Simulation summary

* Al1 N1, pair made of Sc substituting for Al and Zr substituting for Al, charge -1, spin 1, about Cs symmetry, nucleus: Al with 4 N at 1.87 to 1.88 Å, 2.89 Å from the atom with the most spin, mean of 2 alike: HSE06 quadrupole coupling constant C<sub>Q</sub>(²⁷Al) -3.03 MHz, asymmetry parameter of the electric-field-gradient (EFG) tensor 0.83, Voronoi spin population of the atom 0.057 electrons, site-projected net spin of s character (PAW sphere) 0.001 electrons, atomic p spin population ρ<sub>p</sub> (PAW sphere) 0.003 electrons, d-projected spin magnetization within the atom's PAW sphere 0.010 electrons
* alpha-Al2O3 (R-3c), C on O's site next to Si on Al's site, charge +2, spin 1/2, about C1 symmetry, nucleus: Al with 5 O at 1.84 to 1.98 Å and 1 C at 2.09 Å, 2.09 Å from the atom with the most spin: PBEsol on HSE06 geometries quadrupole coupling constant C<sub>Q</sub>(²⁷Al) -3.64 MHz, Voronoi spin population of the atom 0.028 electrons